DFT results

crystal, symmetry, system, method, remark, result
β-trisilicon tetranitride, -, relaxed from P63, PW91, doubtful: it includes the strain energy of another functional's geometry, energy relative to the P63/m structure 0.01 meV/atom
gallium aluminum arsenide Ga₂AlAs₃, I4̄m2, -, GFN1-xTB (tight binding), -, volume 23 Å³/atom